triclinic silver lead fluoride AgPbF6 [P-1, triclinic], at the lattice parameters of AgSnF6; TASK; calculated Eg 0.00 eV
monoclinic scandium indium yttrium nitride Sc2In3YN6 [C2/m, monoclinic]; mBEEF; calculated Eg 2.41 eV
Zr4Si4Se3S [I4mm]; SCAN+rVV10; calculated Eg 0.00 eV
tetragonal CaGaSiN [P4/nmm, tetragonal]; HISS+SOC; calculated Eg 0.00 eV
tetragonal calcium zinc oxide CaZn4O5 [I4/mmm, tetragonal]; DFT-HSE06; calculated Eg 2.61 eV
rhombohedral Ag3NbSe3Te [R3m, rhombohedral]; DFT-HSE06; calculated Eg 2.00 eV
alpha-NaFeO2-type SrHfN2; DFT-HSE06; calculated Eg 0.96 eV
tetragonal intermetallic MoFe2Ni [P4/mmm, tetragonal], pressure: 2.5 GPa; PBEsol+SOC (remark: doubtful); calculated Eg 0.00 eV
hexagonal intermetallic MgGa [P-6m2, hexagonal]; HSE03; calculated Eg 0.00 eV
Co8B3C [P422]; HISS (remark: doubtful: the cell isn't fully relaxed); calculated Eg 0.00 eV
orthorhombic intermetallic Ti6Nb3NiPd2 [Cmmm, orthorhombic]; HSEsol; calculated Eg 0.00 eV
tetragonal intermetallic ScRhPtIn [I-4m2, tetragonal]; PBEsol+DMFT; calculated Eg 0.00 eV
rhombohedral Ga3AlN3P [R3m, rhombohedral], +1% (0001) biaxial strain; DFT-r2SCAN; calculated Eg 0.51 eV
tetragonal manganese gallium germanide MnGaGe [P4/nmm, tetragonal]; DFT-HSE06; calculated Eg 0.00 eV
tetragonal indium tin sulfide In2SnS [I-42d, tetragonal], -1.5% (001) biaxial strain; M06-2X; calculated Eg 2.53 eV
alpha-Ga2O3 [R-3c]; WC; calculated Eg 2.72 eV [expt.: band gap 5.1 eV (α, corundum)]
tetragonal SbSeO [I4/mmm, tetragonal], at the lattice parameters of SbSO; DFT-r2SCAN; calculated Eg 0.00 eV
trigonal K2Ta2SeS3 [P3m1, trigonal]; DFT-HSE06; calculated Eg 1.23 eV
RbRuF6 [R-3m]; DFT-HSE06; calculated Eg 3.74 eV
tetragonal ordered Mg0.2Cd0.8O [I-4, tetragonal]; PBEsol+D3(BJ); calculated Eg 0.22 eV
K2LuAlO4 [P2/m]; DD-RSH-CAM; calculated Eg 6.76 eV
pyrite-type SiO2; vdW-DF3-opt1; calculated Eg 4.32 eV [expt.: SiO2 (phase not stated): band gap 9.0 eV (300 K)]
SrMgO2 [P4/nmm]; DFT-HSE06; calculated Eg 4.79 eV
Mg2HgZn3S6 [P3m1]; HSEsol; calculated Eg 2.07 eV